Computed values

compound	case	functional	remark	result
180° domain wall of (100) orientation in Hf0.5Zr0.5O2 in its polar orthorhombic Pca2_1 structure	with the tetragonal pattern kept and the polar layers in register, cations ordered in planes that alternate along c, at -1% biaxial strain across the polar axis	HSE06 on r2SCAN+rVV10 geometries	not checked against measurements; the cell's two walls differ	wall energy 220.9 mJ/m²; barrier for the whole wall to move one step (with oxygen staying in its cation tetrahedron) 91.4 mJ/m²
(11-20)-plane 180° domain wall of wz-AlN	the armchair inversion boundary, at +3% biaxial strain across the polar axis	LDA on r2SCAN+rVV10 geometries	not checked against measurements	wall energy 259.8 mJ/m²; barrier for the whole wall to move one step 206.2 mJ/m²
180° domain wall of (100) orientation in ZrO2 in its polar orthorhombic Pca2_1 structure	with the tetragonal pattern kept and the polar layers in register, at -1% biaxial strain across the polar axis	HSE06 on r2SCAN+rVV10 geometries	not checked against measurements	wall energy 188.4 mJ/m²; barrier for the whole wall to move one step (with oxygen staying in its cation tetrahedron) 64.5 mJ/m²
(11-20)-plane 180° domain wall of wz-GaN	the armchair inversion boundary, at +2% biaxial strain across the polar axis	HSE06 on r2SCAN+rVV10 geometries	not checked against measurements	wall energy 319.7 mJ/m²; barrier for the whole wall to move one step 275.1 mJ/m²
180° domain wall of (110) orientation in HfO2 in its polar orthorhombic Pca2_1 structure	with the tetragonal pattern reversed and the polar layers in register	HSE06 on r2SCAN+rVV10 geometries	not checked against measurements	wall energy 205.8 mJ/m²
the 180° domain wall on (21-30) in wurtzite ZnO	an IDB* with a kink every 2½ cells, whose step moves those kinks, at +1% biaxial strain across the polar axis	r2SCAN+rVV10	not checked against measurements	wall energy 193.3 mJ/m²; barrier for the whole wall to move one step 76.2 mJ/m²; change in polarization across the wall 161.4 μC/cm²